{"formula": "BiSbTe3", "sg": "P2/m", "case": "P on Sb's site, an ordered alloy", "xc": "r2SCAN+rVV10", "dNN(P–Te) at q = 0 [angstrom]": 2.64, "P displacement from the ideal lattice site, charge state 0 [angstrom]": 0.08}
{"formula": "Bi3SbTe6", "sg": "R-3m", "case": "phosphorus interstitial defect (P_{i}), chemically ordered alloy", "xc": "HSE06", "dNN(P–Te) at q = +3 [angstrom]": 2.49, "dNN(P–Te) at q = -1 [angstrom]": 2.43}